DFT results

Zn2CdSn3O6 (Cm) by LDA (remark: doubtful: it includes the strain energy of another functional's geometry) => energy of mixing ΔE_mix (reference states: CdSnO2 and ZnSnO2, both in space group Cm) 10.25 meV per atom